Mg2CdZnS4 (Pm, #6) was studied in MACE-MPA-0 (machine-learned potential), where its Voigt–Reuss–Hill shear modulus equals 20.01 GPa, its VRH-averaged elastic modulus E equals 53.71 GPa, its largest normal-mode wavenumber at the simulation cell's Brillouin-zone center equals 328.7 cm^-1, its Poisson's ratio (Voigt–Reuss–Hill average) equals 0.342, its vL (polycrystal) equals 5.116 km s⁻¹ and its isotropic aggregate VS equals 2.509 km s⁻¹.
Ni6As2P (P-6, #174) was studied in MACE-MPA-0 (machine-learned potential), where its Voigt–Reuss–Hill shear modulus equals 23.11 GPa, its VRH-averaged elastic modulus E equals 66.11 GPa, its largest normal-mode wavenumber at the simulation cell's Brillouin-zone center equals 353.8 cm^-1, its alloy formation enthalpy from the P-62m parent compounds Ni2P and Ni2As equals -2.057 meV per atom, its Poisson's ratio (Voigt–Reuss–Hill average) equals 0.430 and its vL (polycrystal) equals 4.845 km s⁻¹.
Ti2GeO6 (C2, #5) was studied in MACE-MPA-0 (machine-learned potential), where its Voigt–Reuss–Hill shear modulus equals 17.02 GPa, its VRH-averaged elastic modulus E equals 39.49 GPa, its largest normal-mode wavenumber at the simulation cell's Brillouin-zone center equals 882.2 cm^-1 and its alloy formation enthalpy from the P3121 parent compounds GeO2 and TiO2 equals -7.791 meV per atom.
Within Stillinger-Weber (force field), Cd2Zn2Se3S (Fmm2, #42) is found to have a Voigt–Reuss–Hill shear modulus of 32.65 GPa, a VRH-averaged elastic modulus E of 83.85 GPa, a largest normal-mode wavenumber at the simulation cell's Brillouin-zone center of 415.4 cm^-1, an alloy formation enthalpy from the P-4m2 parent compounds CdZnS2 and CdZnSe2 of 3.603 meV per atom, a Poisson's ratio (Voigt–Reuss–Hill average) of 0.284 and a vL (polycrystal) of 4.512 km s⁻¹.